Computed values

## Co in P63/mmc, cleavage through a sheet of Nb on Co sites in the (0001) plane, 4.78 Nb per nm² or 1 per 4 primitive cells of the plane, neutral cell, cut between atomic planes 1.98 Å apart
DFT-PBEsol results
unrelaxed separation energy at an opening displacement of 2.2 Å: 4.724 J/m²
unrelaxed cleavage energy at full separation: 5.120 J/m²